r2SCAN meta-GGA predicts that an O atom (bonded to 1 In and 2 Ga; 2.93 Å from the defect) at interstitial H (charge -1; as H on metal; nearest metals Zn at 1.6 Å, In at 2.1 Å, Ga at 2.3 Å, Ga at 2.9 Å and Ga at 3.0 Å) in non-crystalline InGaZnO4 formed by cooling at 270 kelvin per picosecond (remark: such values missed their lab check; a learned potential made the glass; usually not the lowest form at this charge) has an oxygen-17 quadrupolar coupling C_Q of 4.62 MHz and a quadrupolar asymmetry of 0.66.
LAK on r2SCAN geometries gives an O atom (bonded to 4 Zn; 3.24 Å from the defect) at interstitial H (charge -1; as a hydroxyl; nearest metals Zn at 2.3 Å, Zn at 2.4 Å, Ga at 2.5 Å, Zn at 2.5 Å and Zn at 2.6 Å) in gallium zinc oxide (amorphous, 1 Ga per 5 Zn) (remark: such values missed their lab check; a learned potential made the glass; it may ionize in a larger cell; metals trap two of the electrons, and in HSE06 such forms are almost never as stable as charge +1; includes a lasting rearrangement of the glass; the sign means little, as η is near 1) an oxygen-17 quadrupolar coupling C_Q of -1.74 MHz.